First-principles data

Crystal; Case; Method; Remark; Result
restructured a-Si3N4 with NH2 and NH; one impact of a neutral 35 eV Ar atom, normal incidence (θ = 0°), target point 0.1 Å from the highest Si atom, passing 0.60 Å from H 0.7 Å above the top and 0.66 Å from N at top level, slab held at 0 K, depth below the uppermost host atom (negative values above it); r²SCAN molecular dynamics; "one trajectory, not a mean; a learned potential made the glass"; "shortest projectile–atom distance in the 1 fs snapshot 2.98 Å; shortest projectile–atom distance in the 6 fs snapshot 2.35 Å; shortest projectile–atom distance in the 11 fs snapshot 1.77 Å; shortest projectile–atom distance in the 16.1 fs snapshot 1.56 Å; shortest projectile–atom distance in the 21.2 fs snapshot 1.68 Å; shortest projectile–atom distance in the 22.6 fs snapshot 1.69 Å"
single-layer WS2; one impact of a neutral 15 eV Ar atom, incidence 0° from the normal, target 0.1 Å from the outermost W, straight path 1.77 Å and 1.80 Å from two S atoms at the top, T_slab = 0 K, depth counted down from the host's highest atom, negative above; r²SCAN molecular dynamics; one trajectory, not a mean; "shortest projectile–atom distance in the 74.4 fs snapshot 2.75 Å; shortest projectile–atom distance in the 90.5 fs snapshot 2.87 Å; shortest projectile–atom distance in the 103.9 fs snapshot 3.22 Å; shortest projectile–atom distance in the 116.7 fs snapshot 3.86 Å"
bare Cu(111); one impact of a neutral 50 eV Ar atom, incident at 30° from the normal, on a line that passes 0.53 Å from Cu at the top and 1.92 Å from Cu at the top, slab at 0 K, depths below the host's highest atom, negative above it; r²SCAN molecular dynamics; one trajectory, not a mean; "shortest projectile–atom distance in the 0.8 fs snapshot 3.98 Å; shortest projectile–atom distance in the 5 fs snapshot 3.45 Å; shortest projectile–atom distance in the 9.2 fs snapshot 2.98 Å; shortest projectile–atom distance in the 13.4 fs snapshot 2.58 Å; shortest projectile–atom distance in the 17.6 fs snapshot 2.05 Å; shortest projectile–atom distance in the 22.1 fs snapshot 1.46 Å"
fluorinated m-HfO2(-111) holding 18.3 F/nm², after 4.6/nm² exchanges of O for 2 F; one impact of a neutral 50 eV Ar atom, incidence along the normal, b = 1.35 Å to F at height 1.2 Å above the top and b = 1.67 Å to F at height 1.0 Å above the top, aimed 0.1 Å from the highest Hf atom, slab at 0 K, depths referenced to the host's highest atom, positive below, negative above; r²SCAN molecular dynamics; one trajectory, not a mean; "shortest projectile–atom distance in the 28.7 fs snapshot 1.83 Å; shortest projectile–atom distance in the 36 fs snapshot 2.48 Å; shortest projectile–atom distance in the 43.1 fs snapshot 2.96 Å; shortest projectile–atom distance in the 50.1 fs snapshot 3.51 Å"
surface obtained by adding 13.5 F atoms per nm² to pristine Si(100) with tilted dimers in p(2×2) order; one impact of a neutral 50 eV Ar atom, normal incidence, aimed at a point 0.1 Å from the middle of the widest gap between the top atoms, trajectory passing 1.44 Å from F 0.5 Å below the top and 0.89 Å from Si 3.5 Å below the top, slab at 0 K, depth measured down from the host's highest atom, negative above it; r²SCAN molecular dynamics; one trajectory, not a mean; shortest projectile–atom distance in the 515.3 fs snapshot 2.78 Å
α-cristobalite SiO2(101) with 4.9 single silanols per nm²; one impact of a neutral 25 eV Ar atom, incident along the normal, aimed at a point 0.1 Å from the highest Si atom, on a line that passes 0.87 Å from O at the top and 1.68 Å from H 0.1 Å above the top, slab at 0 K, depths below the host's highest atom, negative above it; r²SCAN molecular dynamics; one trajectory, not a mean; "shortest projectile–atom distance in the 60.8 fs snapshot 2.51 Å; shortest projectile–atom distance in the 100.4 fs snapshot 3.39 Å; shortest projectile–atom distance in the 139.4 fs snapshot 3.10 Å; shortest projectile–atom distance in the 178.4 fs snapshot 3.14 Å; shortest projectile–atom distance in the 217 fs snapshot 3.69 Å"
monolayer of MoS2; one impact of a neutral 25 eV Ne atom, incident along the normal, on a line that passes 1.44 Å from S at the top and 1.89 Å from S at the top, slab at 0 K, depths below the host's highest atom, negative above it; r²SCAN molecular dynamics; one trajectory, not a mean; "shortest projectile–atom distance in the 0.8 fs snapshot 3.25 Å; shortest projectile–atom distance in the 5 fs snapshot 2.69 Å; shortest projectile–atom distance in the 9.3 fs snapshot 2.17 Å; shortest projectile–atom distance in the 13.7 fs snapshot 1.78 Å; shortest projectile–atom distance in the 16.6 fs snapshot 1.67 Å; shortest projectile–atom distance in the 18.7 fs snapshot 1.68 Å"
bare TiN(100); one impact of a neutral 25 eV Xe atom, incident along the normal, on a line that passes 1.08 Å from N at the top and 1.12 Å from Ti 0.2 Å below the top, slab at 0 K, depths below the host's highest atom, negative above it; r²SCAN molecular dynamics; one trajectory, not a mean; "shortest projectile–atom distance in the 60.6 fs snapshot 2.13 Å; shortest projectile–atom distance in the 102.7 fs snapshot 2.52 Å; shortest projectile–atom distance in the 175.7 fs snapshot 2.56 Å; shortest projectile–atom distance in the 198.1 fs snapshot 2.60 Å; shortest projectile–atom distance in the 216.1 fs snapshot 2.81 Å; shortest projectile–atom distance in the 250.6 fs snapshot 3.58 Å"